{"formula": "TiCrC(11-20)", "sg": "R3m", "case": "7.4 Å thick", "xc": "MS-B86bl", "work function φ [eV]": 3.1}
{"formula": "Pd2SnSe3(0001)", "sg": "P-3m1", "case": "15.0 Å thick", "xc": "DFT (r2SCAN)", "work function φ [eV]": 4.7}
{"formula": "SrIr2Si2(100)", "sg": "P4/nmm", "case": "6.2 Å thick", "xc": "BLYP", "work function φ [eV]": 3.0}
{"formula": "RuPtNi2Al4", "sg": "P4mm", "case": "(110) surface, 4.2 Å film", "xc": "hybrid DFT (HSE06)", "remark": "doubtful", "work function φ [eV]": 4.9}
{"formula": "Ba3Au(110)", "sg": "Cmcm", "case": "8.4 Å thick", "xc": "TM", "work function φ [eV]": 2.4}
{"formula": "Sc3Au2CuZn3(10-10)", "sg": "P-62m", "case": "12.2 Å thick", "xc": "DFT (r2SCAN)", "work function φ [eV]": 3.6}
{"formula": "Mg2In7(0001)", "sg": "P-31m", "case": "14.4 Å thick", "xc": "HSEsol", "work function φ [eV]": 4.2}
{"formula": "Sr3Pd2Ge4", "case": "slab cut parallel to the (110) plane, slab thickness of about 8 Å, surface indexed in the ordered cell", "xc": "vdW-DF3-opt2", "work function φ [eV]": 3.7}
{"formula": "Hf3Cu(110)", "sg": "P4/mmm", "case": "8.8 Å thick", "xc": "MS-PBEl", "work function φ [eV]": 3.9}
{"formula": "TaZn8", "sg": "I4/mmm", "case": "(100) surface, 8.2 Å film", "xc": "DFT-PBEsol", "work function φ [eV]": 4.2}
{"formula": "RuO3", "sg": "P6322", "case": "(11-20) surface, 4.7 Å film", "xc": "DFT (r2SCAN)", "work function φ [eV]": 6.7}
{"formula": "Ti2NbC", "case": "slab cut parallel to the (100) plane, slab thickness of about 10 Å, surface indexed in the ordered cell", "xc": "hybrid DFT (HSE06)", "work function φ [eV]": 4.1}
{"formula": "BaIrO5(001)", "sg": "P-1", "case": "13.2 Å thick", "xc": "r²SCAN+D3(BJ)", "work function φ [eV]": 4.9}
{"formula": "LaPt", "sg": "Fm-3m", "case": "(110) surface, 4.2 Å film", "xc": "DFT (r2SCAN)", "work function φ [eV]": 3.2}
{"formula": "Ru2AuAl3(110)", "sg": "P4/mmm", "case": "4.3 Å thick", "xc": "hybrid DFT (HSE06)", "work function φ [eV]": 4.7}
{"formula": "BaPdP(110)", "sg": "I41md", "case": "12.4 Å thick", "xc": "HSE12", "work function φ [eV]": 3.0}
{"formula": "MgAuSb", "sg": "F-43m", "case": "(110) surface, 13.7 Å film", "xc": "DFT-PBEsol", "work function φ [eV]": 4.1}
{"formula": "NbCoP(100)", "sg": "Pnma", "case": "12.1 Å thick", "xc": "MS-PBEl", "work function φ [eV]": 4.6}
{"formula": "Pd2Au3CuSn6(110)", "sg": "C2/m", "case": "8.2 Å thick", "xc": "vdW-DF-C09", "work function φ [eV]": 4.4}
{"formula": "HfZn2Ga2(001)", "sg": "Cmcm", "case": "7.7 Å thick", "xc": "hybrid DFT (HSE06)", "work function φ [eV]": 4.3}
{"formula": "TaMoS3Se", "sg": "Cm", "case": "sheet, 1 layer", "xc": "HSE06+D3(BJ)", "remark": "doubtful", "work function φ [eV]": 6.0}
{"formula": "Mo6Ag(010)", "sg": "Fmmm", "case": "11.0 Å thick", "xc": "DFT-PBEsol", "work function φ [eV]": 4.6}
{"formula": "ScTe4", "case": "slab cut parallel to the (100) plane, approximately 13 Å thick, with S on the outermost Te sites", "xc": "LDA+SOC", "remark": "doubtful", "work function φ [eV]": 5.5}
{"formula": "TiTa6Nb2(10-10)", "sg": "P-3m1", "case": "8.0 Å thick", "xc": "r²SCAN+SOC", "work function φ [eV]": 3.9}